Simulation summary

* Sc₂Bi in No. 194, no spin: r²SCAN shear modulus of elasticity 21 GPa, Young's modulus 57 GPa
* Ta4SiO12 in I-4: r²SCAN V/N 13 Å³ per atom
* Li₃Cr₂O₅ in No. 1: a learned potential energy difference E_alt − E_crystal for the most stable alternative structure found by a search (both relaxed solely with a machine-learning potential) -11 meV per atom
* Sr2MnO2(BO3) in Ima2: r²SCAN+U E_f -2.8 eV/atom
* Li₂AuBr₃ in No. 166: r²SCAN+rVV10 mass density 5.33 g/cm³, E_hull (compound itself excluded from the hull) 57 meV per atom, energy of cohesion 3.06 eV/atom
* La₅NiSn₂ in No. 69: r²SCAN (remark: the magnetic order is undecided) magnetic moment 0.1 μ_B/atom
* RbAu₄In₄ in No. 87: r²SCAN+rVV10 E_f -0.2 eV/atom
* Ca2IrAu in Fm-3m: r²SCAN E_f -0.5 eV/atom
* Rb₂LiYF₆ in No. 225: r²SCAN V/N 16 Å³ per atom
* BaSbBr in No. 62: r²SCAN+rVV10 mass density 5.55 g/cm³, E_hull (compound itself excluded from the hull) -33 meV per atom, energy of cohesion 3.93 eV/atom, electronic DOS g(E_F) 0.01 per eV per atom
* double perovskite Ca₂CoWO₆: r²SCAN+U largest atom-resolved magnetic moment 2.62 μ_B, J_s 0.00 T, ferromagnetic stabilization energy relative to the lowest competing magnetic order -7 meV per magnetic atom
* Li4VI6F in Cm: r²SCAN+U+rVV10 V/N 29 Å³ per atom
* CsCaYF₆ in No. 216: r²SCAN V/N 20 Å³ per atom
* LaMnO3 in Fdd2: GGA-PBE largest atom-resolved magnetic moment 3.03 μ_B, J_s 0.00 T, ferromagnetic stabilization energy relative to the lowest competing magnetic order -78 meV per magnetic atom; vs measured: LaMnO3 (orthorhombic, Pnma): ordered moment 3.7 μB (for Mn, 4.2 K)
* KNaBiAs in No. 14: r²SCAN+rVV10 bulk modulus B_0 18 GPa
* NbCrCo₂Sb₂ in No. 122: GGA-PBE V/N 17 Å³ per atom
* RbAuCl₂ in No. 205: r²SCAN shear modulus of elasticity 3 GPa, Young's modulus 9 GPa
* mercury gallium telluride (HgGa₂Te₄) in No. 121: r²SCAN+rVV10 E_f -0.2 eV/atom
* RbCuC₂ in No. 194: HSE magnetic moment 0.0 μ_B/atom
* PbCdTeO₆ in No. 149: r²SCAN mass density 7.44 g/cm³, E_hull (compound itself excluded from the hull) 29 meV per atom, energy of cohesion 3.68 eV/atom
* Rb₂Cu₂TiS₄ in No. 132: r²SCAN E_f -1.2 eV/atom
* CsLiCd₃Te₄ in No. 160: r²SCAN magnetic moment 0.0 μ_B/atom
* zincite (zinc monoxide): HSE magnetic moment 0.0 μ_B/atom; vs measured: ZnO (P63mc): saturation moment per atom 0.0045 μB (298 K, defect-induced, 480 nm sputtered oxygen-tuned film; thicker films diamagnetic, SQUID magnetometry)
* Cs₃CoO₄ in No. 12: r²SCAN+U (remark: the magnetic order is undecided) largest atom-resolved magnetic moment 2.83 μ_B, J_s 0.03 T, ferromagnetic stabilization energy relative to the lowest competing magnetic order 0.0 meV per magnetic atom